First-principles data

At the r2SCAN+SOC level, B₅PAs₂Sb₂ (space group Imm2) shows a hole mass (harmonic mean over directions) of 0.226 m_e.